1. Na2TlAgF6 in R3: DD-r2SCANH with spin-orbit coupling calculated band gap 6.26 eV